OH-terminated amorphous HfO2 (6.7 OH nm⁻²), reaction O-[C3H9Si]* + HfCpCl3 → O-Hf(C5H5)Cl2* + [C3H9Si]Cl (HfCpCl3 = trichloro(cyclopentadienyl)hafnium) at a full inhibitor layer of (dimethylamino)trimethylsilane (bound by SiMe3(NMe2) + H* → SiC3H9* + C2H7N; 2.5 per nm²), A = 1.19 nm² per cell
functional: ωB97M-V//r2SCAN+rVV10
remark: not checked against measurements; one patch of a glass that a learned potential made
ΔE‡ relative to the separated reactants: 1.38 eV
ΔE‡ (from the adsorbed state): 2.26 eV
reaction energy with the products still adsorbed, referenced to the separated reactants: -0.63 eV
reaction energy between isolated reactants and isolated products: 0.01 eV